Simulation summary

Within r²SCAN, Au2Ca5Pt in Pbam is found to have a DOS at E_F of 0.50 per eV per atom.
Within r²SCAN, Al2Cu2IrNiTi2 in P-4m2 is found to have a DOS at E_F of 0.64 per eV per atom.
Within r²SCAN, GaY2Zn16 in R3m is found to have a DOS at E_F of 0.18 per eV per atom.
Within r²SCAN, Ag2LaSi2 in I4/mmm is found to have a DOS at E_F of 0.25 per eV per atom.